Pb2ZrSnO6 (space group P4/mmm, no. 123)
functional: PBE
volume per atom: 14 Å³/atom